Compound; Case; Functional; Remark; Result
adsorbate-free Y2O3(111) in the bixbyite structure; "C atom (in C3H9Si; bonded to 3 H and Si, and to Y of the surface) of reacted SiMe3Cl (split into C3H9Si (on O and Y) and Cl (on Y)), coverage 0.52 × 10¹⁴ cm⁻²"; HSE06 ΔSCF on r2SCAN+rVV10 geometries; "its lab check passed, but had no case like this; other products may be lower"; C 1s binding energy (referenced to the vacuum level of the adsorbate-free surface, calibrated to one measured line) 289.68 eV
reaction HiPr-amd* → iPr-amd* + H* on Al-terminated NiAl(100); HiPr-amd: N,N'-diisopropylacetamidine, iPr-amd: N,N'-diisopropylacetamidinate; rev-vdW-DF2; this method missed its lab check; "activation energy (Ea) relative to the adsorbed reactant state 1.03 eV; energy of the activated complex relative to the reactant in the gas phase -1.73 eV"
bare Mo(110); O atom (bonded to C and Hf, and to Mo of the surface) of intact adsorbed Hf(MeCp)2Me(OMe), coverage 0.65 per nm²; RPBE ΔSCF on r2SCAN+rVV10 geometries; "its lab check passed, but had no case like this; partly dissociated, with a bond stretched by over 18%; at best metastable, as a reacted form is lower"; EB(O 1s) (EF = 0, calibrated to one experimental line) 532.09 eV
O vacancy with 2 added F atoms near the amorphous Hf0.5Zr0.5O2/amorphous SiO2 interface; 1.2 Å into the a-Hf0.5Zr0.5O2 from interface 1; HISS; "one site in one model; includes a wider rearrangement of the stack; not checked against measurements"; "Eb relative to 2 free F atoms (positive if bound), at fixed charge q = 0 12.34 eV; binding energy against dissociation into 2 free F atoms (positive = bound), at EF = EC of amorphous Hf0.5Zr0.5O2 12.34 eV"
gaseous MnCp(CO)(N2)⁻; doublet, anion of: carbonyl(cyclopentadienyl)(dinitrogen)manganese; ωB97M-V//ωB97X-D3(BJ); "the quartet is spin-contaminated, so the true gap may differ much; spin-contaminated"; quartet-state electronic energy with respect to the doublet state 0.42 eV
O diffusion along the coincidence interface of Ir(111) with two sheets of graphene; surface cell ratio 13:16, relative rotation 13.9°, residual graphene strain -0.5% / -0.5%; r2SCAN+rVV10; "the same calculation in r2SCAN missed its lab check; an idealized interface"; E_segr vs the solute in its ground-state site in bulk Ir (<0 = bound) -3.70 eV
O-doped GaSb (F-43m, 2.7×10²⁰ cm⁻³, 1.56% of Sb sites substituted); dopants neutral and periodically arranged, cell fixed at undoped r2SCAN+rVV10, Wyckoff site symmetry 3m, no SOC; TASK on r2SCAN geometries; "not checked against measurements; another form is close in energy, and other methods may prefer it"; "Ec(L) − E_CBM in the undoped host 0.217 eV; energy of the Δ valley (0.81 of the way from Γ to X) above the conduction band minimum in the undoped host 0.670 eV"
CuAu-I ordered In0.5Ga0.5As; Sn–vacancy defect pair (Sn_In–Vac_Ga), alternating In and Ga (001) planes (real alloy largely random), charge state -2; r2SCAN; "such values missed their lab check; one k-point can split like atoms by about 0.3 eV"; initial-state As 3d core-level binding energy shift relative to the pristine crystal for an atom 4.5 Å from the defect center 0.02 eV